DFT results

- Gd3InO [#221]: r²SCAN+rVV10 maximum local magnetic moment 7.03 μB, saturation magnetic polarisation Js 0.00 T, absolute value of the spin polarization at EF 0.00 %, energy of the lowest non-ferromagnetic order relative to the ferromagnetic state -20 meV per magnetic atom
- Hf2Zr2N3 [#12]: DFT-PBEsol cell volume per atom 13.3 Å³/atom
- Ru4AlGe3 [#146], (02-21) face: DFT (r2SCAN) surface energy per unit area 2.13 J m⁻²
- ZnGaAlO4 [#74]: DFT (r2SCAN) density 5.44 g/cc, energy relative to competing phases 8 meV atom⁻¹, E_coh per atom 5.20 eV/atom
- Co5Al6 [#164]: DFT (r2SCAN) ΔHf -0.45 eV/atom
- LaGe3 [#63]: r²SCAN+rVV10 (remark: with most of the surface rearranged) elongation of the crystal's equilibrium form 1.49, equilibrium morphology flatness 1, area fraction of the dominant facet family in the Wulff shape 55 %, weighted surface energy of the Wulff shape 0.822 J m⁻², ΔEf (5 nm particle) -0.361 eV/atom, Wulff shape sphericity Ψ 0.90
- Hg3In2Se6 [#146]: r²SCAN+rVV10 ionisation energy of a hydrogen-like donor 3.7 meV, donor Bohr radius 114.8 angstrom, static permittivity εs in the screened Coulomb potential of a point charge 17.0
- sodium titanium phosphate [#167], treated as non-magnetic: hybrid DFT (HSE06) cell volume per atom 12.7 Å³/atom
- SrP3 [#12]: hybrid DFT (HSE06) cell volume per atom 22.2 Å³/atom
- ScNi5 [P6/mmm], (10-11) surface: DFT (r2SCAN) surface energy per unit area 2.22 J m⁻²
- CaVO2 [#166]: r²SCAN+rVV10 magnetic moment 0.00 Bohr magnetons per atom
- Pr3AlN [Pm-3m], neutral N vacancy: DFT (r2SCAN) (remark: 4f moments left out) net moment change per monovacancy (ΔM_vac) 0.00 μB
- Ba3In2O5ClF [#107]: DFT (r2SCAN) bulk modulus B0 61 GPa
- CdGa4Sb4S [Cm], (11-4) surface: r²SCAN+rVV10 semi-local DFT ionization potential (IP) 4.77 eV, semilocal EA 4.02 eV
- AgCrP2S6 [C2/c]: r²SCAN+rVV10 sliding energy barrier 1.63 meV Å⁻², barrier height for layer gliding (at the higher-barrier gap where there are two) 1.63 meV Å⁻²
- ordered Hf0.75Ti0.25C [#221]: DFT (r2SCAN) ΔHf -1.02 eV/atom
- TaSe5 [Cmcm], no spin: r²SCAN+D4 cell volume per atom 25.1 Å³/atom
- IrSn2 [#225], (1 1 1) face: RPBE (remark: on (111), nearest to Ir) activation barrier Ea for dissociating gaseous H2 on the surface, calculated with the RPBE functional 0.78 eV, RPBE transition-state energy for H2 dissociation 0.78 eV
- PbZn31O16Se16 [#5]: r²SCANh calculated energy gap 1.49 eV
- ZrW2O8 [C2/c]: hybrid DFT (HSE06) calculated energy gap 5.02 eV [measured: ZrW2O8 (P213): band gap 4.0 eV (powder)]
- Hf2TiN3 [#139], element: Hf: r²SCAN, initial state alone mean initial-state EB(Hf 4f7/2) 14.76 eV, largest initial-state Hf 4f7/2 core-level shift between any two sites 0.00 eV
- Ca2PdSi [P21/m]: DFT (r2SCAN) bulk modulus B0 49 GPa
- InSb2S4I [#12]: HSE06+D3 calculated energy gap 2.05 eV
- dolomite-type CaSn(BO3)2, slab: large: RPBE *OH adsorption energy ΔE from RPBE 1.53 eV